According to r²SCAN with spin–orbit coupling, Hg2ZnO3 (mercury zinc oxide) (Cmc2_1, orthorhombic) (remark: The undoped crystal's own electrons and holes change the coefficient by 10 μV/K or more up to 10²⁰ per cm³ at 300 K, up to 10²⁰ at 600 K and up to 10²¹ at 900 K, and the second set's often at heavier doping and lower temperature too. Those values, of which some even have their sign reversed, hang on the gap, and on giving electrons and holes the same relaxation time. r2SCAN usually makes a gap too narrow. HSE06 gives these bands a gap of 0.08 eV) has a undoped Seebeck coefficient (c, 300 K) of -22 μV/K, a undoped Seebeck coefficient (c, 600 K) of -86 μV/K and a undoped Seebeck coefficient (c, 900 K) of -96 μV/K.